Computed values

gas-phase reaction SiMe3(nPr) → SiMe3 + nPr
functional: PBE0-D3(BJ)
R(Si-C_LG) in the reactant, LG = leaving group: 1.882 Å
cumulative Wiberg-Mayer bond order of the leaving ligand to the remaining fragment: 0.87
relaxed stretching force constant of the bond being broken: 276 N/m
net Bader charge on the leaving group in the reactant: -0.71 e
electronic dissociation energy with fragments kept at their geometries in the reactant: 406 kJ/mol